Simulation summary

We ran r2SCAN+rVV10 on GaMe adsorbed on α-cristobalite SiO2(101) with 4.9 single silanols per nm² (not dissociated, surface concentration 0.61E14 cm-2) (remark: this method missed its lab check; at best metastable, as a reacted form is lower in r2SCAN+rVV10) and found that its adsorption energy (negative if bound) is -0.75 eV.